Compound & Symmetry & Functional & Calculated bandgap energy [eV] \\
\hline
triclinic CdI$_2$Cl$_3$ & P-1, triclinic & GW (G0W0 from HSE06) & 3.2 \\